Computed values

crystal & system & theory & remark & log10 of the uptake selectivity for Cu(111) over SiO$_{2}$ (ratio of rates) at 150 °C & log10 of the uptake selectivity for Cu(111) over SiO$_{2}$ (ratio of rates) at 250 °C & log10 of the uptake selectivity for Cu(111) over SiO$_{2}$ (ratio of rates) at 350 °C \\
\hline
bare Cu(111) versus amorphous SiO2 with 4.1 OH per nm² & initial uptake of tetrakis(ethylmethylamido)hafnium after the inhibitor pyridine (100 Pa; a layer with a one-molecule gap in each cell wherever it stays), precursor at 10 Pa & transition-state theory on r2SCAN+rVV10 (no better than guessing on published processes) & this method missed its lab check on sticking probabilities; first steps on ideal surfaces, not a film's selectivity; one patch of a glass that a learned potential made; the slab has a lower form; this approach missed its lab check on selectivity; uptake on Cu(111) is rough; uptake on SiO2 may be too high & -15.8 & -14.4 & 0.0 \\